Calculated properties

an extra C atom in amorphous Ir45Ta55, mean over cells
functional: r²SCAN on a learned potential's geometries
remark: a learned potential made the glass; too high, as those sites weren't relaxed in DFT
median ΔE_site of the other sites above the global-minimum site: 2.45 eV

one additional O atom incorporated in an amorphous Ta50Si20N30 matrix, averaged over structural models
functional: r²SCAN on a learned potential's geometries
remark: a learned potential made the glass; too high, as those sites weren't relaxed in DFT
median ΔE_site of the other sites above the global-minimum site: 2.30 eV

an extra C atom in amorphous TaC, mean over cells
functional: r²SCAN on a learned potential's geometries
remark: a learned potential made the glass; too high, as those sites weren't relaxed in DFT
median ΔE_site of the other sites above the global-minimum site: 2.91 eV

one additional S atom incorporated in an amorphous Ta4N5 matrix, averaged over structural models
functional: r²SCAN on a learned potential's geometries
remark: a learned potential made the glass; too high, as those sites weren't relaxed in DFT
median ΔE_site of the other sites above the global-minimum site: 4.27 eV